DFT results

| Compound | Symmetry | Case | Method | Remark | Relaxed ΔW_sep per B atom (bulk-to-surface E_seg, negative if embrittling) [eV] | Relative change in relaxed work of separation with respect to the pure crystal [%] | Griffith work of fracture after relaxation (both fracture surfaces together) [J/m^2] |
|---|---|---|---|---|---|---|---|
| Cu | Fm-3m | cleavage through a sheet of interstitial B in the (100) plane, 3.92 B per nm² or 1 per 4 primitive cells of the plane, neutral cell, cut between atomic planes 1.79 Å apart | DFT-r2SCAN | not checked against measurements | -0.87 | -15.6 | 2.94 |
| GaN | P63mc | cleavage through a sheet of B on Ga sites in the (10-10) plane, wurtzite structure, 1.51 B per nm² or 1 per 4 primitive cells of the plane, neutral cell, cut between atomic planes 1.84 Å apart, with Ga and N outermost on both sides | r²SCAN+rVV10 on r²SCAN geometries | not checked against measurements | -1.78 | -10.5 | 3.69 |
| tantalum nitride | P-6m2 | decohesion at a (10-10) layer of interstitial boron atoms, WC-type, 1/4 B per primitive surface cell (2.95 per nm²), neutral, cleavage plane between layers spaced 1.70 Å, one side N-terminated, the other Ta-terminated | DFT-r2SCAN | not checked against measurements; r2SCAN probably overstates the clean faces' magnetism; the clean faces are a reconstruction, which may need heat to form | -3.05 | -34.6 | 2.73 |